According to transition-state theory on rev-vdW-DF2//r²SCAN+rVV10, Si(NCO)4 adsorbed on a full inhibitor layer of (dimethylamino)trimethylsilane (bound by SiMe3(NMe2) + H* → SiC3H9* + C2H7N; 0.7 per nm²) on model SiOCH: methylated a-SiO2, 2.8 Si-CH3 nm⁻², 1.4 OH nm⁻² (1.45 nm² supercell) (remark: not checked against measurements; one patch of a glass that a learned potential made; the slab may have a lower form; with estimated vibrations) has an Arrhenius activation energy E_a,des for desorption of the intact molecule, T = 250 °C of 0.54 eV, a log10[k_des,mol (s⁻¹)] at 150 °C of 11.3 and a log10[k_des,mol (s⁻¹)] at 250 °C of 12.6.